formula; system; method; remark; Ir 4f7/2 core-level binding energy (CLBE, Fermi-level reference, aligned to one measured peak) [eV]; Ir 4f7/2 core-level shift with respect to the substrate line [eV]
bare (111)-oriented iridium surface; "surface Ir atom (bonded to 9 Ir, and to Si of the adsorbate; 0.1 Å above the adsorbate-free surface's top heavy atom) beside intact adsorbed SiHCl3, adsorption density 0.98 nm⁻²"; RPBE ΔSCF on r²SCAN+rVV10 geometries; "its lab check passed, but had no case like this; partly dissociated, with a bond stretched by over 18%; at best metastable, as a reacted form is lower"; 60.49; -0.32